## a-InGaZnO4 at a low density of 4.75 g/cm³, O atom (bonded to 2 Ga and 1 Zn; 2.87 Å from the defect) at interstitial H (charge -1; as a hydroxyl; nearest metals Zn at 2.4 Å, In at 2.7 Å, Ga at 3.0 Å, Zn at 3.4 Å and Zn at 4.0 Å)
r²SCAN results
remark: not checked against measurements; a learned potential made the glass; metals trap two of the electrons, and in HSE06 such forms are almost never as stable as charge +1; includes a lasting rearrangement of the glass; without the cell's charged background, about 0.2 eV higher per unit of positive charge; with the core hole its sign may differ
O 1s BE shift (initial state only) vs. mean O BE of the defect-free film: 0.42 eV
initial-state chemical shift of the O 1s XPS binding energy from the same atom's defect-free value: 0.00 eV

## aluminum nitride in P63mc, ordered alloy with Zn substituting for 1 of 8 Al atoms, wurtzite phase, neutral Al7ZnN8 cell with P3m1 symmetry, sheared on the (10-10) plane in the [-12-10] direction, all other stresses relaxed to zero
HSE06 on r2SCAN geometries results
remark: not checked against measurements; earlier instabilities weren't tested
ideal shear strength τ_max (estimated at the strain where the r2SCAN stress peaks): 16.4 GPa

## a-InZnO (In:Zn = 1:1), In atom (bonded to 4 O and 1 H; to 5 O without the defect; 1.90 Å from the defect) at interstitial H (charge -1; as H on metal; nearest metals In at 1.7 Å, In at 1.9 Å, In at 2.7 Å, In at 2.8 Å and In at 3.4 Å)
HSE06 on r2SCAN geometries results
remark: such values missed their lab check, which had only other elements; a learned potential made the glass; usually not the lowest form at this charge
C_Q (e²qQ/h) of ¹¹⁵In: 271 MHz

## otherwise H-covered 4H-SiC(000-1), reaction SiHCl3(g) → SiCl3* + H* (dissociative adsorption) at two neighbouring top atoms (bare C and bare C), surface cell area 0.98 nm²
r2SCAN+rVV10 results
ZPE correction to the activation barrier, relative to the adsorbed state: -0.08 eV
change in the transition-state energy on including ZPE, versus separated reactants: -0.07 eV
zero-point vibrational contribution to ΔE_ads in the pre-reaction state: 0.01 eV
ZPE correction to the reaction energy, separated reactants → product: 0.11 eV